bare Ru(10-10), MoO2Cl2 adsorbed on a full inhibitor layer of aniline (bound by aniline → C6H6N* + ½ H2; 3.3 per nm²), less one molecule per cell,, 0.92 nm² cell by transition-state theory on optB88-vdW//r²SCAN+rVV10 (remark: not checked against measurements; its electronic state is in doubt; r2SCAN+rVV10's magnetism here may be an artefact; with estimated vibrations) → Arrhenius desorption activation energy of the intact molecule at 400 °C 2.06 eV, decadic logarithm of the molecular desorption rate constant in s⁻¹ at 250 °C -2.6, decadic logarithm of the molecular desorption rate constant in s⁻¹ at 400 °C 1.9, decadic logarithm of the molecular desorption rate constant in s⁻¹ at 550 °C 4.7
bare Mo(110), reaction [C4H9S]* + ZnEt2 → Et* + [C4H9S]ZnEt* (ZnEt2 = diethylzinc) at a full inhibitor layer of butanethiol (bound by BuSH → C4H9S* + ½ H2; 5.9 per nm²), less one molecule per cell,, 1.54 nm² cell by optB88-vdW//r²SCAN+rVV10 (remark: not checked against measurements; from a constrained structure, not a true saddle; the top may be a constrained point on the way into the layer) → ETS relative to the separated reactants -0.05 eV
Si(100)-(2×1), with one H on each dimer atom, carrying the product of Mo(MeCp)(CO)2(NO) → Mo(MeCp)(CO)(NO)* + CO, H2 adsorbed, 1.18 nm² cell by ωB97M-V//r²SCAN+rVV10 (remark: not checked against measurements) → energy of molecular adsorption, with negative values meaning bound -0.08 eV
W(110), with half a layer of O in threefold hollows (2×1), inhibitor layer of butanethiol (bound by BuSH → C4H9S* + ½ H2), 1.70 nm² cell, 0.6 molecules per nm² by r²SCAN+rVV10 → work function 4.56 eV
amorphous HfO2 with 6.7 OH per nm², carrying the product of Mo(cht)(CO)3 → Mo(cht)(CO)2* + CO, H2 adsorbed, 1.19 nm² cell by transition-state theory on ωB97M-V//r²SCAN+rVV10 (remark: not checked against measurements; one patch of a glass that a learned potential made; the precursor's own reaction is doubtful; the reference surface relaxed to a lower form) → decadic logarithm of the molecular desorption rate constant in s⁻¹ at 350 °C 13.1, decadic logarithm of the molecular desorption rate constant in s⁻¹ at 450 °C 13.1
a-SiO₂ with an OH site density of 4.1 sites/nm², GaCl3 adsorbed on a full inhibitor layer of (dimethylamino)trimethylsilane (bound by SiMe3(NMe2) + H* → SiC3H9* + C2H7N; 2.8 per nm²), surface cell area 1.45 nm² by transition-state theory on optB88-vdW//r²SCAN+rVV10 (remark: not checked against measurements; one patch of a glass that a learned potential made; the slab has a lower form; with estimated vibrations) → Arrhenius desorption activation energy of the intact molecule at 250 °C 0.75 eV, decadic logarithm of the molecular desorption rate constant in s⁻¹ at 150 °C 9.1, decadic logarithm of the molecular desorption rate constant in s⁻¹ at 250 °C 10.8, decadic logarithm of the molecular desorption rate constant in s⁻¹ at 350 °C 12.0
bare Cu(111), reaction [C4H9S]* + Ru(chd)(CO)3 → [C4H9S]Ru(chd)(CO)2* + CO (Ru(chd)(CO)3 = tricarbonyl(1,3-cyclohexadiene)ruthenium) at a full inhibitor layer of butanethiol (bound by BuSH → C4H9S* + ½ H2; 6.1 per nm²), less one molecule per cell,, 1.48 nm² cell by optB88-vdW//r²SCAN+rVV10 (remark: not checked against measurements; from a constrained structure, not a true saddle) → ETS relative to the separated reactants 2.42 eV, ETS − EIS, with the adsorbed state as initial state (IS) 3.22 eV
bare cubic TaN(100), distorted, reaction [C6H6N]* + Ta(NMe2)5 → NMe2* + [C6H6N]Ta(NMe2)4* (Ta(NMe2)5 = pentakis(dimethylamido)tantalum) at a full inhibitor layer of aniline (bound by aniline → C6H6N* + ½ H2; 3.9 per nm²), less one molecule per cell,, 1.54 nm² cell, gas at 10 Pa by transition-state theory on optB88-vdW//r²SCAN+rVV10 (remark: not checked against measurements; from a constrained structure, not a true saddle; its electronic state is in doubt; the final products' energy is unknown; the ideal slab's distortion is peculiar to this cell; with estimated vibrations) → log10 of the site-normalised net rate (s⁻¹) at 150 °C, parallel reactions not considered -65.2, log10 of the site-normalised net rate (s⁻¹) at 250 °C, parallel reactions not considered -53.8, log10 of the site-normalised net rate (s⁻¹) at 350 °C, parallel reactions not considered -46.1